DFT results

An O atom (bonded to 2 In, 1 Ga and 1 Zn; 3.09 Å from the defect) at an O vacancy holding one H (charge +1; as H on metal; the missing O was bonded to 2 In and 1 Ga; nearest metals Ga at 1.8 Å, In at 2.3 Å, In at 2.7 Å, Zn at 3.2 Å and In at 3.5 Å) in InGaZnO4 in a low-density amorphous state at 4.75 g/cm³ was studied in HSE06 on r2SCAN geometries (remark: such values missed their lab check; a learned potential made the glass), where its ¹⁷O C_Q equals -2.33 MHz.